According to HSE, MgBeSnO4 [Pnma, No. 62] has a theoretical Eg of 4.9 eV.
At the r²SCAN level, Al3VN4 [P63/mmc, No. 194] shows a shear modulus of elasticity of 254 GPa and an elastic modulus of 591 GPa.
According to r²SCAN, the (101) surface of Cu4Zn2InO8 [I4/mmm] (slab: large) has an adsorption energy E_ads of O at the r2SCAN level of 2.07 eV, an OOH adsorption energy using the regularized-restored SCAN (r²SCAN) functional of 3.17 eV and a r2SCAN adsorption energy of O relative to that of OOH of -1.09 eV.
According to r²SCAN, Y2IrO6 [P21/c, No. 14] has a ρ of 6.60 g/cm³, a formation energy ΔEcp relative to the most competing phases of 38 meV per atom and a cohesive energy of the solid of 6.07 eV atom⁻¹.
At the r2SCAN+rVV10 level, Be4AlC2N [P3m1, No. 156] shows a ρ of 2.73 g/cm³, a formation energy ΔEcp relative to the most competing phases of 70 meV per atom and a cohesive energy of the solid of 5.51 eV atom⁻¹.
According to HSE, Cr3TiS6 [P-31c, No. 163] has a theoretical Eg of 1.7 eV.
According to r²SCAN, Pt3AsTe2 [Cmcm, No. 63] has a net magnetization of 0.0 μB per atom.
According to r²SCAN, AlSi4C4N [Cmc21, No. 36] has a formation energy of -0.5 eV atom⁻¹.
At the r2SCAN+rVV10 level, SiB6CP6 [R3m, No. 160] shows a theoretical Eg of 1.0 eV.
According to r2SCAN+U, Ti5IrO12 [I41md] has a largest site-resolved magnetic moment of 0.43 μB, a magnetization of 0.00 T and an energy advantage of parallel spin alignment over the best alternative arrangement of -10 meV per magnetic atom.
According to the study of doping limits (r2SCAN, against HSE06's band edges), Mg8NbSb3N12 [P2, No. 3] has a lowest Fermi level attainable by p-type doping, referenced to the VBM of 0.97 eV, an n-type Fermi-level limit below EC of 1.40 eV and a lower of the n-type and p-type doping limits of 0.97 eV.
At the r²SCAN level, NiZr2N2Se2 [R-3m] shows a ρ of 6.47 g/cm³, a formation energy ΔEcp relative to the most competing phases of 15 meV per atom and a cohesive energy of the solid of 5.82 eV atom⁻¹.
According to TDDFT on the F centre (PBE0, in an embedded cluster), LiMgOF [P4/nmm, No. 129] has a band-averaged optical absorption energy of the F centre calculated with TD-DFT of 5.19 eV, a TDDFT transition energy of the lowest F-center sub-band of 5.08 eV and a splitting of the F-center band components at the TD-DFT level of 0.31 eV.
According to r2SCAN+rVV10, BaYAgTe3 [Cmcm, No. 63] has a compression modulus of 40 GPa.
At the LDA level, Rh2Pd2Be3 [I4mm, No. 107] shows a net magnetization of 0.0 μB per atom.
At the r2SCAN+rVV10 level, Cs2Au3 [Cmce, No. 64] shows a V/N of 31 Å³ per atom.
At the r²SCAN level, Fe5AlSb2 [I4/mmm, No. 139] (remark: the magnetic order is undecided) shows a largest site-resolved magnetic moment of 2.57 μB, a magnetization of 1.05 T, an abs(P(EF)) of 30 % and an energy advantage of parallel spin alignment over the best alternative arrangement of 4 meV per magnetic atom.
According to RPBE, Sc6As5S [C2/m, No. 12] has a H adsorption energy (RPBE) of 0.91 eV, a RPBE adsorption energy of OH of -0.56 eV and a RPBE-calculated ΔE_ads(H) − ΔE_ads(OH) of 1.47 eV.
At the DD-RSH-CAM with spin-orbit coupling level, MgIn2Se4 [Imma] shows a theoretical Eg of 1.2 eV.
According to HSE, LaAl2As3 [Cmc21, No. 36] has a theoretical Eg of 1.1 eV.
At the r²SCAN level, Nb4MoGe5Sb5 [P4/nmm, No. 129] shows a ρ of 8.40 g/cm³, a formation energy ΔEcp relative to the most competing phases of 25 meV per atom, a cohesive energy of the solid of 4.52 eV atom⁻¹ and a D(EF) of 0.26 per eV per atom.
According to r²SCAN, RbTi4GeO2Te2 [P4/mmm, No. 123] has a ρ of 5.24 g/cm³, a formation energy ΔEcp relative to the most competing phases of 51 meV per atom, a cohesive energy of the solid of 5.03 eV atom⁻¹ and a D(EF) of 0.38 per eV per atom.
According to r²SCAN, the (010) surface of InAlP2 [Pna21] has a surface energy σ of 0.8 J/m2.
According to r²SCAN, ThAu2AlSi (103) [P4/nmm, No. 129] (remark: on (103), nearest to Al and Th) has an energy barrier for NH3 dissociation from the molecularly adsorbed state (r²SCAN) of 1.01 eV and a NH3 dissociation TS energy (r2SCAN) of -0.12 eV.
According to r2SCAN+rVV10, Ga12SbAs2P9 [P31m, No. 157] has a net magnetization of 0.0 μB per atom.
According to r²SCAN, Tl2Sc6Sb3Te6 (0001) [P-31m, No. 162] has a surface energy σ of 0.1 J/m2.
According to HSE, BaY2S4 [Pnma, No. 62] has a theoretical Eg^dir of 2.65 eV and a theoretical band gap with SOC of 2.64 eV.
According to r2SCAN+rVV10, BaIrAl [P4/nmm] has a shear modulus of elasticity of 17 GPa and an elastic modulus of 43 GPa.
At the r²SCAN level, Ca2Mg7As3P3 [P31m, No. 157] shows a ρ of 2.90 g/cm³, a formation energy ΔEcp relative to the most competing phases of 31 meV per atom and a cohesive energy of the solid of 3.34 eV atom⁻¹.
At the r²SCAN level, NaYIr3Si3 [P4/nmm] shows a net magnetization of 0.0 μB per atom.
According to r2SCANh, MgUZr22O24N16 [Pm, No. 6] has a formation energy of -2.9 eV atom⁻¹.
At the GGA-PBEsol level, Ru2Ga5Ge [Pnnm] shows a compression modulus of 123 GPa.